Computed values

amorphous In-Zn-O with In:Zn = 1:5, O atom (bonded to 4 Zn; 3.85 Å from the defect) at interstitial H (charge -1; as a hydroxyl; nearest metals Zn at 2.3 Å, Zn at 2.3 Å, Zn at 2.5 Å, Zn at 2.5 Å and In at 2.6 Å) by HSE06 on r²SCAN geometries (remark: such values missed their lab check; a learned potential made the glass; it may ionize in a larger cell; metals trap two of the electrons, and in HSE06 such forms are almost never as stable as charge +1) -> ¹⁷O QCC (C_Q) 4.35 MHz
Si(110) with an overlayer of SiO2, O atom (bonded to 1 P at 1.59 Å and 1 Si at 1.60 Å with an angle of 166°; bonded to the added P; 4.0 Å into the amorphous SiO2 from the interface) at a Si dangling bond (backed by three O) with P in place of the Si (charge 0; 4.3 Å into the amorphous SiO2 from the interface) in a stack by PBEsol ΔSCF on HSE06 geometries (remark: atoms' shifts narrowly missed their lab check; one small model of the interface) -> O 1s binding energy shift with respect to the same atom without the defect 0.04 eV, initial-state contribution to the O 1s core-level shift relative to the same atom without the defect 0.29 eV, ΔE_B^final(O 1s), screening term only, vs. the same atom without the defect -0.25 eV
AlN (P6_3mc), ordered alloy formed by replacing 1 out of every 8 Al atoms with B, wurtzite phase, neutral Al7BN8 cell with P3m1 symmetry, sheared on the (10-10) plane in the [-12-10] direction, all other stresses relaxed to zero by DFT (r2SCAN) (remark: the structure may change to another form before the highest stress) -> Cauchy shear stress τ under 16.5% shear deformation 15.0 GPa, Cauchy shear stress τ under 20% shear deformation 16.2 GPa, Cauchy shear stress τ under 23.5% shear deformation 15.8 GPa
adsorbate-free GaP(110), reaction Te (adatom) + P (top layer) → Te (top layer) + P (adatom) (incorporation of an adatom), 1.25 nm² supercell by r²SCAN+rVV10 -> change in the cell's outward dipole (with Te in the top layer, and the P atom that it displaced as an adatom nearby, from the slab with Te as an adatom) -0.05 e Å
amorphous In-Ga-Zn-O (In:Ga:Zn = 3:2:1), O atom (bonded to 1 In and 2 Ga; 3.16 Å from the defect) at an O vacancy (charge +2; the missing O was bonded to 1 In and 2 Ga; nearest metals In at 2.2 Å, Ga at 2.4 Å, Ga at 3.2 Å, In at 3.7 Å and Ga at 3.8 Å) by LAK on r²SCAN geometries (remark: such values missed their lab check; a learned potential made the glass) -> ¹⁷O QCC (C_Q) 3.45 MHz
Ca and Zr co-doped wurtzite GaN (16.7% and 16.7% of cation sites, respectively), film orientation (0001), +2% biaxial strain, Ga32Ca8Zr8N48 simulation cell, one quasi-random structure by r²SCAN+rVV10 -> mean in-plane Born effective charge of Ga (plane normal to c) 2.77 e, average cc component of the Born effective charge tensor of Ga 2.81 e, mean in-plane Born effective charge of Ca (plane normal to c) 2.16 e, average cc component of the Born effective charge tensor of Ca 2.33 e, mean in-plane Born effective charge of Zr (plane normal to c) 3.78 e, average cc component of the Born effective charge tensor of Zr 4.25 e
a-SiOC (9 at.% C, H-free, Si42C10O64 supercell), reaction Si-O + HBr → Si-Br + H-O of one molecule with one Si-O bond, for one representative 1.66 Å Si–O bond, attacked Si coordinated by 3 O and 1 C, leaving O by 2 Si, Si–O–Si angle 129° by r²SCAN on r²SCAN+rVV10 geometries (remark: the same calculation in r2SCAN+rVV10 missed its lab check on reaction energies; the glass is a bond-switching model; the attacked bond doesn't fully break) -> energy of reaction from the separated gas molecule and glass, negative when energetically favored 1.95 eV
amorphous In-Ga-O with In:Ga = 2:1, O atom (neighbours Ga at 1.85 Å (which has 5 O), Ga at 2.05 Å (5 O), In at 2.18 Å (6 O), In at 2.29 Å (7 O)), pristine, quenched model 4, 1 eV broadening, energies calibrated against the measured ZnO peak by r²SCAN with half a core hole (remark: such values missed their lab check; a learned potential made the glass) -> E_onset (O K-edge, σ = 0.25 Mb) 532.10 eV, E_centroid (O K-edge XAS, 528–548 eV) 538.85 eV, O K-edge NEXAFS peak position (1st of 3) 533.6 eV, O K-edge NEXAFS peak energy (2nd peak out of 3) 538.5 eV, O K-edge absorption peak energy (3rd of 3 peaks) 540.1 eV
Si0.5Ge0.5(100)-(2×1):H (one H per dimer atom), etch step (*Ge)(*Si)Ge(OH)2 + H2O(g) + H2O(g) → (*Si)Ge(OH)3 + *GeH + H2O(g) (H2O breaking the Ge-Ge back bond, with a second H2O as the proton's relay; once the site has reacted with 1 H2O), at the Ge coordinated before reaction to two O (1.79, 1.80 Å), one Si (2.40 Å) and one Ge (2.44 Å), the 2.44 Å bond breaking, 1.22 nm² cell by r²SCAN+rVV10 (remark: its k-points omit Γ, so the gap may be too wide; one random arrangement of the alloy) -> lowest unoccupied energy level of the slab relative to vacuum after the reaction step and removal of any gaseous product -3.22 eV
a-SiOₓ (x = 1.75, Si40O70 model), reaction Si-Si + HBr → Si-Br + H-Si of one molecule with one Si-Si bond, reactant complex, at a typical 2.35 Å Si–Si bond, attacked Si bonded to 3 O and 1 Si, leaving Si to 3 O and 1 Si at 106°, 109° and 117° to the bond by r²SCAN+rVV10 (remark: the glass is a bond-switching model) -> interatomic distance between the attacked and leaving silicon atoms 2.34 Å, internuclear distance r between the attacked silicon and the bromine of the attacking molecule 3.88 Å, distance between the Br of the molecule and the transferred H 1.43 Å, d(Si_leaving–H_transferred) 4.51 Å
amorphous In-Ga-Zn-O (In:Ga:Zn = 1:1:2), O atom (bonded to 1 In, 1 Ga and 2 Zn; 3.49 Å from the defect) at an O vacancy with one H 3.4 Å away (charge -1; as H on metal; the missing O was bonded to 1 Ga and 3 Zn; the metals nearest to the vacant site are Zn at 1.5 Å, Ga at 1.6 Å, Zn at 2.8 Å, Zn at 3.3 Å and Zn at 3.4 Å) by LAK on r²SCAN geometries (remark: such values missed their lab check; a learned potential made the glass; metals trap two of the electrons, and in HSE06 such forms are almost never as stable as charge +1) -> ¹⁷O QCC (C_Q) 2.03 MHz
HfO2 (polar orthorhombic Pca2₁) doped with Ho on 6.25% of the cation sublattice and charge-balanced by vacancies on 1.56% of O sites, fully relaxed, single Hf30Ho2O63 SQS by DFT (r2SCAN) (remark: not checked against measurements) -> average high-frequency dielectric constant ε_∞ 4.65